1. PbSr₂ in Pnma, (001) surface, 15.1 Å film: HISS+SOC electron affinity 2.55 eV
2. ordered MoSSe₀.₅Te₀.₅, two-dimensional crystal: rev-vdW-DF2 (remark: doubtful) electron affinity 3.91 eV
3. ordered Sr₀.₅Ca₀.₅O₂ in C2/m, (010) surface, 7.1 Å film: HISS electron affinity 0.68 eV
4. SnCdSb₂, film with its surfaces parallel to the (110) planes, about 14 Å thick, with As for the outermost Sb: HSE electron affinity 4.24 eV
5. ordered Sc₀.₂In₀.₈N in Cm, (010) surface, 5.3 Å film: optB88-vdW electron affinity 4.12 eV
6. HgSbAs in P3m1, (112̄0) surface, 4.0 Å film: GGA-PBEsol electron affinity 4.06 eV
7. gallium vanadate in Cmcm, (110) surface, 13.8 Å film: GGA-PBEsol electron affinity 3.88 eV
8. tetragonal barium yttrium tantalate, (100) surface, 11.8 Å film: r2SCAN+D3(BJ)-ATM electron affinity 1.93 eV
9. AlSiCN in P3m1, (112̄0) surface, 9.3 Å film: HSEsol electron affinity 2.77 eV
10. In2Te in C2/m, (110) surface, 8.2 Å film: mBEEF electron affinity 4.41 eV
11. WMoO6 in Pm, sheet, 2 layers: r2SCAN+rVV10 (remark: doubtful) electron affinity 8.13 eV
12. InScS₃, two-dimensional crystal: HSE12 electron affinity 3.94 eV
13. HgCaO₂ in P6₃/mmc, (112̄0) surface, 7.1 Å film: HSE electron affinity 1.95 eV
14. Nb2Mo2S3Se5 in Cm, sheet, 1 layer: r2SCAN+rVV10 (remark: doubtful) electron affinity 5.74 eV
15. In₃ScS₆ in P2₁/m, (010) surface, 3.8 Å film: LDA electron affinity 4.95 eV
16. ordered Si₁.₅Ge₀.₅C in Pmn2₁, (100) surface, 9.3 Å film: r²SCAN electron affinity 4.71 eV
17. SnSrS₂ in Pmn2₁, (100) surface, 10.4 Å film: WC electron affinity 3.29 eV
18. B₂NP in Pmc2₁, (110) surface, 10.0 Å film: GGA-PBEsol electron affinity 4.27 eV
19. CdV₂Br₆, neutral vacant Br site (next to 3 V) in a sheet, 27-atom cell: HSE06+SOC (remark: not the ground state) electron affinity 3.23 eV
20. Y₂Ba₂O₅ in C2/m, (010) surface, 4.3 Å film: LDA electron affinity 0.47 eV
21. sodium monophosphide, film with its surfaces parallel to the (001) planes, about 10 Å thick, with K for the outermost Na: HSE electron affinity 0.86 eV
22. CuS2C2O6F6 in P-1, sheet, 1 layer: rVV10 electron affinity 6.54 eV
23. Cd3ZnSTe3 in R3m, (11-20) surface, 6.6 Å film: LDA electron affinity 4.01 eV
24. GaSn₂CuO₄ in C2/m, (100) surface, 16.9 Å film: LDA electron affinity 3.45 eV
25. LaFeO3 in R-3c, (11-20) surface, 5.4 Å film: HSE (remark: doubtful) electron affinity 3.39 eV
26. TiScLa₂O₆ in P2₁/c, (010) surface, 11.3 Å film: HSEsol (remark: doubtful: this k-mesh is coarse for a metal) electron affinity 1.70 eV
27. CdPb₄S₅ in I4/m, (001) surface, 5.9 Å film: HSE electron affinity 2.58 eV
28. HgGa2Po4 in I-42m, (101) surface, 16.5 Å film: r²SCAN electron affinity 4.34 eV
29. ZrCu₂Na₂S₄ in C2/m, (001) surface, 19.5 Å film: vdW-DF-cx electron affinity 2.76 eV
30. LiLa2O3H in Immm, (010) surface, 9.3 Å film: r²SCAN electron affinity 1.49 eV
31. lanthanum oxide in R3̄c, (0001) surface, 10.3 Å film: MGGAC electron affinity 0.39 eV [observed: La2O3 (P-3m1): electron affinity 1.9 eV]
32. ordered InTe₀.₅S₀.₅ in R3m, two-dimensional crystal, 1 layer: LDA (remark: doubtful) electron affinity 5.09 eV